First-principles data

Task: estimate the DFT (r2SCAN) result for YCrPt6 (P4/mmm, no. 123).
Answer: nearest neighbours (Cr–Pt) 2.76 Å, nearest neighbours (Pt–Pt) 2.76 Å and nearest neighbours (Y–Pt) 2.82 Å

Task: estimate the DFT (r2SCAN) result for CaPtH3 (C2/c).
Answer: nearest neighbours (Pt–H) 1.64 Å and nearest neighbours (Ca–H) 2.34 Å